GGA-PBEsol predicts that the (100) face of orthorhombic Mg2InBi [Pmmn] (10.5 Å slab) has a surface energy σ of 0.40 J m-2. HSE gives the (101) face of tetragonal Nb3Si2 [P4/mbm] (10.8 Å slab) (remark: doubtful: it includes the strain energy of another functional's geometry) a surface energy σ of 2.69 J m-2. HSE03 predicts that the (001) face of orthorhombic Mg3Pd3Ga2 [Cmcm] (6.5 Å slab) (remark: doubtful: it includes the strain energy of another functional's geometry) has a surface energy σ of 0.95 J m-2. HSE predicts that the (10-10) face of hexagonal TiCu2 [P6/mmm] (7.3 Å slab) (remark: doubtful: it includes the strain energy of another functional's geometry) has a surface energy σ of 2.07 J m-2. r²SCAN predicts that the (10-10) face of hexagonal NiSn3 [P63/m] (12.2 Å slab) has a surface energy σ of 0.39 J m-2. GGA-PBEsol predicts that the (110) surface of Y2CoZn [P4/mmm] (7.2 Å film) has a surface energy σ of 1.25 J m-2. r²SCAN gives the (110) face of tetragonal Mg4Pd5Au [P4/mmm] (9.1 Å slab) a surface energy σ of 1.16 J m-2. PBEsol+D3(BJ) gives the (010) face of monoclinic MgCd3SSe3 [Cm] (8.5 Å slab) (remark: doubtful: it includes the strain energy of another functional's geometry) a surface energy σ of 0.61 J m-2.